Calculated properties

Formula & System & Theory & Remark & Isotropic ⁷⁵As hyperfine coupling a [MHz] & Axial ⁷⁵As hyperfine coupling b (A∥ = a + 2b) [MHz] \\
\hline
zincblende gallium arsenide & defect pair of a Ga-site vacancy and Se at the As position, charge -1, spin 1/2, about Cs symmetry, nucleus: As with 4 Ga at 2.45 to 2.47 Å, 4.16 Å from the atom with the most spin, mean of 2 alike & r2SCAN on HSE06 geometries & probably depends on the cell's size; the isotropic part lacks core polarization; in a test radical the isotropic part was over 25% off the all-electron value & 9.96 & 9.10 \\